Calculated properties

When Sc2S3 (Fddd) is calculated with r2SCAN + SOC, the intrinsic electrical conductivity in the a direction divided by the relaxation time at 600 K is 1.8e-05 ×10¹⁸ per Ω m s, the σ<sub>bb</sub>/τ at zero doping and T = 600 K is 1.9e-05 ×10¹⁸ per Ω m s and the intrinsic electrical conductivity in the c direction divided by the relaxation time at 600 K is 1.5e-05 ×10¹⁸ per Ω m s. When Er<sub>2</sub>FeSi<sub>2</sub> (C2/m, no. 12) is calculated with r2SCAN, the mean spins by Hirshfeld partitioning (Fe) is 2.23 μB. When FeRh<sub>3</sub>Sc<sub>4</sub> (I4/mmm, no. 139) is calculated with r2SCAN, the energy above the hull (EAH) is 70 meV per atom, the cohesive energy is 5.41 eV atom⁻¹, the Fermi-level density of states is 0.30 per eV per atom, the bare linear specific-heat coefficient γ<sub>b</sub> is 5.60 mJ/(mol K²) and the calculated density is 6.82 g cm⁻³. We ran r2SCAN on GeIO<sub>6</sub>Rb (P312, no. 149) and found that its one-dimensional rms displacement of Rb atoms at 298 K is 0.131 angstrom, its one-dimensional rms displacement of Ge atoms at 298 K is 0.078 angstrom, its one-dimensional rms displacement of I atoms at 298 K is 0.073 angstrom and its one-dimensional rms displacement of O atoms at 298 K is 0.092 angstrom. We ran r2SCAN on IrSc<sub>4</sub>Te (Pnma, no. 62) and found that its iridium electric field gradient (V<sub>zz</sub>) is 24.8 ×10²¹ V/m², its η of the EFG at Ir is 0.49, its size of the Ir NMR quadrupolar coupling C<sub>Q</sub> is 490 MHz and its Ir NQR frequency ν<sub>NQR</sub> (highest line) is 255 MHz. When BaHHgSb (P3m1, no. 156) is calculated with r2SCAN+rVV10, the mercury electric field gradient (V<sub>zz</sub>) is -6.61 ×10²¹ V/m² and the η of the EFG at Hg is 0.00. We ran r2SCAN + SOC on AlLa<sub>2</sub>Ru<sub>3</sub> (P6<sub>3</sub>/mmc, no. 194) and found that its local orbital moment on Ru for spin quantisation along the c axis is 0.058 μB, its local orbital moment on Al for spin quantisation along the c axis is -0.001 μB, its orbital moment μ<sub>L</sub> of La for spins parallel to the a axis is -0.010 μB, its orbital moment μ<sub>L</sub> of Ru for spins parallel to the a axis is 0.058 μB and its orbital moment μ<sub>L</sub> of Al for spins parallel to the a axis is -0.004 μB. When GeHgRbSe<sub>3</sub> (C2/m, no. 12) is calculated with r2SCAN+rVV10, the size of the Hg NMR quadrupolar coupling C<sub>Q</sub> is 610 MHz and the Hg NQR frequency ν<sub>NQR</sub> (highest line) is 307 MHz.